{"formula": "initially bare monoclinic HfO2(-111), then modified (O replaced by 2 F: 5.3 per nm²)", "case": "recoil ejection of HfF from the surface, kick along the outward normal to the group HfF as a whole, which has 3 Hf-O and 4 Hf-F bonds to the surface and whose Hf lies 1.86 Å below the highest atom, 1.31 nm² cell at 0 K, one trajectory after a recoil of 20.54 eV", "xc": "r²SCAN molecular dynamics", "remark": "may be off, as the trajectory didn't conserve energy well", "normal translational energy of HfF at t = 13.13 fs [eV]": 19.39, "normal translational energy of HfF at t = 23.66 fs [eV]": 17.32, "normal translational energy of HfF at t = 37.04 fs [eV]": 13.94, "normal translational energy of HfF at t = 51.36 fs [eV]": 10.20, "normal translational energy of HfF at t = 68.49 fs [eV]": 7.00, "normal translational energy of HfF at t = 88.5 fs [eV]": 5.06}
{"formula": "gas-phase ion-pair formation e⁻ + ScCl2(OiPr) → ScCl(OiPr)⁺ + Cl⁻ + e⁻", "xc": "r²SCAN-D4//ωB97X-D3(BJ)", "remark": "not checked against measurements", "thermodynamic threshold (T = 0 K) [eV]": 7.82}
{"formula": "h-BN", "sg": "P63/mmc", "case": "P on B's site", "xc": "r²SCAN+rVV10 with HSE06 band edges", "zero-phonon transition energy for electron capture by the q = +1 defect [eV]": 3.83, "lattice relaxation energy for electron capture by the +1 charge state [eV]": 1.05, "average phonon energy for electron capture in charge state +1 [meV]": 99, "lower bound on the Huang–Rhys factor S for electron capture in charge state +1": 10.6, "classical energy barrier to non-radiative electron capture by the defect in charge state +1 [eV]": 1.86, "spectral width of the emission at T = 300 K (e⁻ capture, initial q = +1) [eV]": 0.77}
{"formula": "zb-Al0.75Sc0.25N:O (12.5% of anion sites) with compensating cation vacancies (4.17% of cation sites)", "case": "stress-free, Al34Sc12N42O6 SQS supercell, one configuration", "xc": "r²SCAN+rVV10", "remark": "not checked against measurements", "ΔE vs. wurtzite (B4) [meV per formula unit]": 112.5}
{"formula": "amorphous indium gallium zinc oxide (In:Ga:Zn = 2:1:1 in atomic ratio) with interstitial oxygen", "case": "at a site where it rests at charge 0 as a peroxide ion, with O bonded to Zn at 2.09 Å, Zn at 2.13 Å, In at 2.36 Å, and O bonded to Ga at 1.95 Å, Zn at 2.08 Å, In at 2.36 Å", "xc": "DD-PBE0", "remark": "a learned potential made the glass; not checked against measurements, and a related check on crystals missed; one site in one model; includes a lasting rearrangement of the glass", "(2−/0) transition level below the conduction band [eV]": 1.34, "(2−/0) transition level above the valence band [eV]": 1.91}
{"formula": "self-trapped holes (a peroxide at charge +2) in amorphous In-Ga-Zn oxide (In:Ga:Zn = 2:3:1)", "case": "on atoms within a few Å of an O site at the top of the valence band, originally bonded to Ga at 1.80 Å, Ga at 1.90 Å, Ga at 2.01 Å, Fermi level at the conduction band minimum, against the perfect film", "xc": "HISS", "remark": "a learned potential made the glass; not checked against measurements, and a related check on crystals missed; one site in one model", "formation energy in charge state +2 [eV]": 4.93}
{"formula": "amorphous SiO2 with 4.1 OH/nm²", "case": "band of the symmetric N-C stretch of CH3 bonded to N (mixed with the rock of CH3 bonded to N; 2 modes per cell) at the reacting site before the step O-H* + O-Hf(C5H5)(NMe2)2* → (O)2Hf(C5H5)(NMe2)* + HNMe2 (earlier: HfCp(NMe2)3 binds at O-H and loses NMe2 as HNMe2), supercell cross-section 1.5 nm²", "xc": "rev-vdW-DF2", "remark": "such values missed their lab check in r2SCAN+rVV10; one small patch, and a learned potential made the glass", "intensity-weighted band centre (harmonic) [cm⁻¹]": 918}
{"formula": "wurtzite aluminum nitride", "case": "vacant Al site (Va_Al), q = 0, S = 3/2, approximately C_3v symmetry", "xc": "r²SCAN on HSE06 geometries", "total spin-up minus spin-down population of the Al atoms [electrons]": 0.01, "total spin-up minus spin-down population of the N atoms [electrons]": 3.00}
{"formula": "gold interstitial in amorphous Pd78Cu6Si16", "case": "inserted into the largest voids, then relaxed, average over sites", "xc": "DFT (r2SCAN)", "remark": "not checked against measurements; a learned potential made the glass; other atoms move most in some hops; some hops end in hardly any well", "saddle-point solution energy of the lowest-barrier hop vs. bulk Au [eV]": 1.32}
{"formula": "a-SiBCN containing 8 at.% H (Si28B24N54C8H10 cell)", "case": "reaction B-N + HF → B-F + H-N of one molecule with one B-N bond, at one 1.44 Å bond picked for a low transition state, with the attacked B bonded to 3 N, and the leaving N to 1 H, 1 B and 1 Si at angles of 116° and 118° to the bond", "xc": "rev-vdW-DF2 on r²SCAN+rVV10 geometries", "remark": "not checked against measurements; the glass is a bond-switching model; this glass's gap and easiest reactions may be those of defects", "relative energy ΔE of the reactant complex (free gas + empty glass = 0) [eV]": -0.65}
{"formula": "aqueous cleavage of the Zn-O bond of Zn(OH)(H2O)2-OSn(OH)3 (a cluster model of an oxide of In, Ga, Zn or Sn, such as IGZO or ITO) by H2O2 (keeping its O-O bond)", "case": "3 extra explicit H2O, [etchant] = 1 M, incoming ligand coordinates to the metal first", "xc": "LC-ωPBE-D3(BJ)/SMD//B3LYP-D4", "remark": "this method missed its lab check; the metal has fewer neighbors than in many solids, so may react far more easily than its film; the metal may hold too few waters; ωB97M-V's barriers on metals are below measured ones; forms with a further bridge, which can be much lower, were left out", "free energy of activation ΔG_act (25 °C, max. rise from reactants or any prior minimum) [kJ mol⁻¹]": 28.3, "log₁₀(k_TST/s⁻¹) per bond (25 °C, [etchant] = 1 M)": 7.8}
{"formula": "fourth transition state in the aqueous cleavage of the Si-N bond of Si(NH2)3-N(SiH3)2 (a cluster model of silicon nitride) by water (helped by H2SO4)", "case": "3 further explicit waters, etchant at 1 mol/L, its parts already together, associative path; at this point: Si-N breaks", "xc": "ωB97M-V/SMD//B3LYP-D4", "Wiberg index of the scissile Si–N bond to the leaving group": 0.20, "q_IAO(central Si) [e]": 1.79, "IAO partial charge of the leaving nitrogen atom [e]": -1.14}
{"formula": "wurtzite Al0.67Sc0.33N with Ga on 8.33% of the cation sites", "case": "(0001) film at -2% biaxial strain, one quasi-random Al28Sc16Ga4N48 cell, single domain", "xc": "r²SCAN+rVV10", "remark": "not checked against measurements", "piezoelectric stress coefficient e33 [C m⁻²]": 1.74, "piezoelectric stress coefficient e31 [C m⁻²]": -0.76, "piezoelectric stress coefficient e15 [C m⁻²]": -0.40, "e31,f piezoelectric coefficient of a substrate-clamped film [C m⁻²]": -1.66}
{"formula": "L21 Ru2NbAl", "xc": "r²SCAN+SOC + Boltzmann transport", "remark": "the same calculation in r2SCAN missed its lab check; it has a gap in HSE06, so may be no metal", "electron mean free path λ at 295 K, from the ρλ product and the phonon-limited resistivity [nm]": 45.2, "current-weighted average mean free path of electrons at 295 K [nm]": 48.5}
{"formula": "amorphous Ga-Zn-O with Ga:Zn = 5:1", "case": "Ga atom (neighbours O at 1.84, 1.86, 1.86 and 1.87 Å; nearest metal Zn at 2.82 Å; 5.17 Å from the defect) at an O vacancy holding one H (charge 0; as H on metal; the missing O was bonded to 3 Ga; nearest metals Ga at 1.7 Å, Ga at 2.2 Å, Ga at 2.4 Å, Ga at 3.1 Å and Zn at 3.5 Å)", "xc": "LAK on r²SCAN geometries", "remark": "not checked against measurements; a learned potential made the glass; the isotropic part lacks core polarization; this form is never the stable one in HSE06", "⁶⁹Ga isotropic hyperfine coupling constant [MHz]": 107, "principal value of A(⁶⁹Ga) with the smallest magnitude [MHz]": 103, "⁶⁹Ga hyperfine coupling Ayy (intermediate-magnitude principal value) [MHz]": 104, "⁶⁹Ga hyperfine coupling Azz (largest-magnitude principal value) [MHz]": 113}
{"formula": "Sc3RuC4", "sg": "Immm", "case": "r2SCAN structure, axes a < b < c", "xc": "r²SCAN + Boltzmann transport with a constant mean free path", "remark": "not checked against measurements; the lattice has imaginary phonons at 295 K in one or more functionals", "three-axis average of the transverse orbital MR at a field-mean free path product of 100 T nm [%]": 1.9, "three-axis average of the transverse orbital MR at a field-mean free path product of 1000 T nm [%]": 43, "orbital Δρ∥/ρ0 averaged over three axes at Bℓ = 100 T·nm [%]": 0.82, "orbital Δρ∥/ρ0 averaged over three axes at Bℓ = 1000 T·nm [%]": 11}